Simulation summary

| Crystal | Space group | System | Theory | Remark | Result |
|---|---|---|---|---|---|
| InGaO3 | Pnma | - | GGA-PBEsol | doubtful: two programs disagree under PBEsol | harmonic average of the effective mass of holes over crystal directions 2.913 m_0 |
| hexagonal NdAuPb | P6_3mc, hexagonal | - | GGA-PBEsol | - | computed energy gap 0.00 eV |
| orthorhombic TaW | Cmmm, orthorhombic | [010] axis strained uniaxially by +1% | GGA-PBE | - | longest W–X distance (X = first-shell neighbor) 2.839 Å; average transverse strain -0.324 % |
| orthorhombic CoFe | Cmmm, orthorhombic | uniaxially strained by +2.25% along [001], zero transverse strain | MEAM (force field) | - | strain energy 6.871 meV per atom; uniaxial stress σ (positive in tension) 8.332 GPa |